amorphous In-Ga-Zn oxide (In:Ga:Zn = 2:1:3), Zn atom (bonded to 4 O and 1 H; to 4 O without the defect; 1.80 Å from the defect) at two interstitial H from a split H2 (charge 0; as one H on metal and a hydroxyl; the metals nearest to either H are Zn at 1.7 Å, Zn at 1.8 Å, Zn at 2.2 Å, In at 2.6 Å and In at 2.8 Å) | HSE06 on r2SCAN geometries (remark: such values missed their lab check; a learned potential made the glass) | C_Q(⁶⁷Zn): -5.0 MHz
amorphous InGaZnO4 (cooled at 3 K/ps), Zn atom (bonded to 4 O at 1.92 to 2.07 Å), defect-free, quenched sample 6 | LAK on r2SCAN geometries (remark: such values missed their lab check; a learned potential made the glass) | C_Q(⁶⁷Zn): 22.1 MHz
amorphous In-Zn mixed oxide with a molar In-to-Zn ratio of 1:2, Zn atom (bonded to 4 O; 2.56 Å from the defect) at an O vacancy holding one H (charge +1; as H on metal; the missing O was bonded to 1 In and 3 Zn; nearest metals Zn at 1.9 Å, Zn at 2.0 Å, In at 2.3 Å, Zn at 2.6 Å and Zn at 3.4 Å) | HSE06 on r2SCAN geometries (remark: such values missed their lab check; a learned potential made the glass) | C_Q(⁶⁷Zn): 53.6 MHz
amorphous Ga-Zn mixed oxide with a molar Ga-to-Zn ratio of 1:2, Zn atom (bonded to 4 O; 3.14 Å from the defect) at an O vacancy (charge 0; the missing O was bonded to 4 Zn; nearest metals Zn at 1.4 Å, Zn at 1.4 Å, Zn at 1.7 Å, Zn at 3.1 Å and Zn at 3.4 Å) | r2SCAN meta-GGA (remark: such values missed their lab check; a learned potential made the glass) | C_Q(⁶⁷Zn): 32.5 MHz | EFG tensor asymmetry: 0.79
amorphous Ga-Zn oxide (Ga:Zn = 5:1), Zn atom (bonded to 5 O; 3.56 Å from the defect) at an O vacancy holding one H (charge +1; as H on metal; the missing O was bonded to 3 Ga; nearest metals Ga at 1.9 Å, Ga at 2.0 Å, Ga at 2.3 Å, Ga at 3.4 Å and Ga at 3.4 Å) | HSE06 on r2SCAN geometries (remark: such values missed their lab check; a learned potential made the glass) | C_Q(⁶⁷Zn): -11.7 MHz
amorphous Ga-Zn oxide (Ga:Zn = 1:1), Zn atom (bonded to 4 O; 3.96 Å from the defect) at interstitial H (charge -1; as H on metal; nearest metals Ga at 1.6 Å, Zn at 2.2 Å, Ga at 2.5 Å, Zn at 2.9 Å and Zn at 3.0 Å) | r2SCAN meta-GGA (remark: such values missed their lab check; a learned potential made the glass; usually not the lowest form at this charge) | C_Q(⁶⁷Zn): -14.0 MHz | EFG tensor asymmetry: 0.45
amorphous Ga-Zn mixed oxide with a molar Ga-to-Zn ratio of 1:5, Zn atom (bonded to 5 O; 3.06 Å from the defect) at interstitial H (charge -1; as a hydroxyl; nearest metals Zn at 2.3 Å, Zn at 2.3 Å, Zn at 2.4 Å, Zn at 2.6 Å and Zn at 2.9 Å) | LAK on r2SCAN geometries (remark: such values missed their lab check; a learned potential made the glass; it may ionize in a larger cell; metals trap two of the electrons, and in HSE06 such forms are almost never as stable as charge +1; includes a lasting rearrangement of the glass; the sign means little, as η is near 1) | C_Q(⁶⁷Zn): 8.7 MHz
amorphous In-Ga-Zn oxide (In:Ga:Zn = 3:2:1), Zn atom (bonded to 4 O at 1.92 to 2.07 Å), defect-free, quenched sample 5 | LAK on r2SCAN geometries (remark: such values missed their lab check; a learned potential made the glass) | C_Q(⁶⁷Zn): 23.2 MHz
amorphous In-Zn oxide (In:Zn = 1:5), Zn atom (bonded to 4 O; 3.22 Å from the defect) at an O vacancy with one H 2.6 Å away (charge +1; as H on metal; the missing O was bonded to 1 In and 3 Zn; the metals nearest to the vacant site are Zn at 2.4 Å, Zn at 2.6 Å, Zn at 2.7 Å, In at 2.9 Å and Zn at 3.1 Å) | LAK on r2SCAN geometries (remark: such values missed their lab check; a learned potential made the glass; includes a lasting rearrangement of the glass) | C_Q(⁶⁷Zn): -11.8 MHz
amorphous indium gallium zinc oxide with an atomic ratio of In:Ga:Zn = 1:1:4, Zn atom (bonded to 5 O; 3.98 Å from the defect) at an O vacancy (charge +2; the missing O was bonded to 2 In and 2 Zn; nearest metals Zn at 2.2 Å, Zn at 2.2 Å, Ga at 2.7 Å, In at 2.8 Å and In at 2.9 Å) | r2SCAN meta-GGA (remark: such values missed their lab check; a learned potential made the glass) | C_Q(⁶⁷Zn): 32.5 MHz | EFG tensor asymmetry: 0.73
amorphous In-Ga-Zn oxide (In:Ga:Zn = 2:3:1), Zn atom (bonded to 4 O; 3.27 Å from the defect) at an O vacancy (charge +2; the missing O was bonded to 2 In and 1 Ga; nearest metals In at 2.1 Å, In at 2.4 Å, Ga at 2.8 Å, Ga at 3.1 Å and Zn at 3.3 Å) | HSE06 on r2SCAN geometries (remark: such values missed their lab check; a learned potential made the glass; includes a lasting rearrangement of the glass) | C_Q(⁶⁷Zn): 23.2 MHz
amorphous Ga-Zn mixed oxide with a molar Ga-to-Zn ratio of 2:1, Zn atom (bonded to 4 O; 2.98 Å from the defect) at an O vacancy holding two H (charge +2; as one H on metal and a hydroxyl; the missing O was bonded to 2 Ga and 1 Zn; nearest metals Ga at 1.8 Å, Ga at 1.9 Å, Zn at 3.2 Å, Ga at 3.4 Å and Ga at 3.5 Å) | LAK on r2SCAN geometries (remark: such values missed their lab check; a learned potential made the glass) | C_Q(⁶⁷Zn): 22.2 MHz